| Compound | Case | Functional | Remark | Harmonic frequency [cm-1] |
|---|---|---|---|---|
| amorphous SiO2 surface model (OH coverage = 4.1 nm⁻²) | band of the symmetric C-H stretch of CH2 bonded to two C (mixed with the symmetric C-H stretch of CH3 bonded to C; one mode per cell) at the reacting site before the step O-H* + O-Si(nPr)Cl2* → (O)2Si(nPr)Cl* + HCl (earlier: Si(nPr)Cl3 binds at O-H and loses Cl as HCl), A_cell = 1.5 nm² | rev-vdW-DF2 | such values missed their lab check in r2SCAN+rVV10; one small patch, and a learned potential made the glass | 2938 |